DFT results

1. SiO2 (silicon(IV) oxide) in No. 139, +1.5% biaxial strain in the (001) plane: GGA-PBE energy difference ΔE with respect to the unstrained lattice 4.047 meV per atom, mean in-plane stress σ_∥ (positive = tensile) 2.503 GPa
2. MnB2 (manganese diboride) in No. 191, +3% biaxial strain in the (0001) plane, other dimensions held: SevenNet-l3i5 (machine-learned potential) energy difference ΔE with respect to the unstrained lattice 29.67 meV per atom, mean in-plane stress σ_∥ (positive = tensile) 19.70 GPa
3. AlN (aluminium nitride), isolated sheet, -1.6% uniaxial strain along a shortest lattice vector: GGA-PBE energy difference ΔE with respect to the unstrained lattice 3.913 meV per atom, uniaxial stress as force per unit width (positive for tension) -1.857 N/m
4. CN3Ti4 in No. 65, +2.4% uniaxial strain along [001]: MACE-MPA-0 (machine-learned potential) energy difference ΔE with respect to the unstrained lattice 7.675 meV per atom, σ (uniaxial, tension positive) 10.51 GPa
5. GeSc2Se2Te2 in Imm2, -1.2% uniaxial strain along [001]: PET-OMAD-S (machine-learned potential) energy difference ΔE with respect to the unstrained lattice 1.566 meV per atom, σ (uniaxial, tension positive) -1.652 GPa
6. HfNTi in No. 65, +3.6% uniaxial strain along [001], other dimensions held: PET-OMat-S (machine-learned potential) energy difference ΔE with respect to the unstrained lattice 21.28 meV per atom, σ (uniaxial, tension positive) 12.85 GPa
7. orthorhombic germanium(II) sulfide, +1% uniaxial strain along [010]: rev-vdW-DF2 energy difference ΔE with respect to the unstrained lattice 0.214 meV per atom, σ (uniaxial, tension positive) 0.543 GPa
8. LiBiTiSnO6 in R3, +2.25% uniaxial strain along [11-20]: PET-OMat-S (machine-learned potential) energy difference ΔE with respect to the unstrained lattice 0.043 meV per atom, σ (uniaxial, tension positive) 0.235 GPa
9. CoHf2Pt3Si4 in No. 115, +4.5% biaxial strain in the (001) plane, other dimensions held: MACE-MPA-0 (machine-learned potential) energy difference ΔE with respect to the unstrained lattice 58.42 meV per atom, mean in-plane stress σ_∥ (positive = tensile) 11.88 GPa
10. ordered In0.5Ga0.5N in No. 26, -1% uniaxial strain along [001]: GGA-PBE energy difference ΔE with respect to the unstrained lattice 1.089 meV per atom
11. Pt3S2Se4 in No. 156, +1.5% biaxial strain in the (0001) plane: PBE+D3(BJ) energy difference ΔE with respect to the unstrained lattice 5.396 meV per atom, mean in-plane stress σ_∥ (positive = tensile) 2.982 GPa
12. C6Mo3TaW2 in No. 156, +1.5% biaxial strain in the (0001) plane: PET-MAD-S 1.6 (machine-learned potential) energy difference ΔE with respect to the unstrained lattice 9.970 meV per atom, mean in-plane stress σ_∥ (positive = tensile) 9.941 GPa
13. Hg2SSe in P-4m2, +1% biaxial strain in the (001) plane: GGA-PBE energy difference ΔE with respect to the unstrained lattice 0.616 meV per atom, mean in-plane stress σ_∥ (positive = tensile) 0.352 GPa
14. SnSi2O6 in C2, -3% uniaxial strain along [100]: rigid-ion Morse (force field) energy difference ΔE with respect to the unstrained lattice 1.702 meV per atom, σ (uniaxial, tension positive) -1.141 GPa
15. TaMo3S5Se3 in P3m1, +3% biaxial strain in the (0001) plane: r2SCAN+D3(BJ) energy difference ΔE with respect to the unstrained lattice 26.00 meV per atom, mean in-plane stress σ_∥ (positive = tensile) 7.069 GPa
16. ordered MoS0.5Se1.5 in No. 164, +1.5% biaxial strain in the (0001) plane: SevenNet-l3i5+D3(BJ) (machine-learned potential) energy difference ΔE with respect to the unstrained lattice 5.597 meV per atom, mean in-plane stress σ_∥ (positive = tensile) 2.988 GPa
17. CdCl2 (cadmium dichloride) in No. 166, +1.5% shear strain between [1-100] and [0001]: MACE-MPA-0+D3(BJ) (machine-learned potential) energy difference ΔE with respect to the unstrained lattice 0.076 meV per atom, shear stress component 0.064 GPa
18. GaP (gallium monophosphide) in No. 166, -2.4% biaxial strain in the (10-10) plane, other dimensions held: GFN1-xTB (tight binding) energy difference ΔE with respect to the unstrained lattice 14.29 meV per atom, mean in-plane stress σ_∥ (positive = tensile) -4.287 GPa
19. rhombohedral indium(II) selenide, +0.8% uniaxial strain along [11-20]: DFT-LDA (remark: doubtful: it includes the strain energy of another functional's geometry) energy difference ΔE with respect to the unstrained lattice 1.018 meV per atom
20. TaRu2Al in P4/mmm, +1.8% shear strain between [100] and [001]: PET-OMat-S (machine-learned potential) energy difference ΔE with respect to the unstrained lattice 1.586 meV per atom, shear stress component 1.876 GPa
21. hexagonal tungsten silicide, -4.5% biaxial strain in the (0001) plane: revPBE energy difference ΔE with respect to the unstrained lattice 83.66 meV per atom, mean in-plane stress σ_∥ (positive = tensile) -24.11 GPa
22. MgS in P3m1, +1% biaxial strain in the (0001) plane: r²SCAN energy difference ΔE with respect to the unstrained lattice 1.537 meV per atom, mean in-plane stress σ_∥ (positive = tensile) 1.074 GPa
23. θ-aluminum(III) oxide, +1% uniaxial strain along [010]: rigid-ion Morse (force field) energy difference ΔE with respect to the unstrained lattice 0.854 meV per atom, σ (uniaxial, tension positive) 2.993 GPa
24. Sr2CaO3 in P-3m1, +1.2% biaxial strain in the (0001) plane: SevenNet-0 (machine-learned potential) energy difference ΔE with respect to the unstrained lattice 2.574 meV per atom, mean in-plane stress σ_∥ (positive = tensile) 2.068 GPa